Simulation summary

KLaAu4O8 [I-4, No. 82], biaxial ε_∥ = +2%, (001) plane by SevenNet-0 (machine-learned potential) -> volume per atom 15.4 A^3/atom